- reaction 1/2 Co2(CO)8(g) + 2 SiH3CH3(g) → CoSi2(s) + 4 CO(g) + 2 H2(g) + 2 CH4(g): optB88-vdW//rev-vdW-DF2 (remark: this method missed its lab check, putting depositions too far uphill) reaction energy (electronic) 1.18 eV, Gibbs free energy of reaction at 200 °C and 1 bar partial pressure of each gas -2.30 eV, Gibbs free energy of reaction at 300 °C and 1 bar partial pressure of each gas -2.98 eV, Gibbs free energy of reaction at 400 °C and 1 bar partial pressure of each gas -3.66 eV